Calculated properties

When a (100) slab of tetragonal WPtNi$_2$ in #119 (7.3 Å thin film) is calculated with vdW-DF3-opt1 (remark: doubtful: it includes the strain energy of another functional's geometry), the γ$_{surf}$ is 2.96 J m-2.

When the (100) surface of Co2PtNi8 in C2/m (18.4 Å film) is calculated with PBEsol, the γ$_{surf}$ is 3.02 J m-2.